With HSE, we obtain for SrLaAgIn (space group F-43m) a bulk elastic modulus of 40 GPa.